Simulation summary

compound  symmetry  system  theory  remark  result
rhombohedral BiYO3  R3c, rhombohedral  (11-20) surface  r²SCAN  perhaps lowered by a distortion  surface energy 0.88 J/m2
orthorhombic Sn2ZrO6  Cmmm, orthorhombic  -  r2SCAN, Reuss's bound at 300 K  -  Reuss bulk modulus at 300 K by r2SCAN 198.7 GPa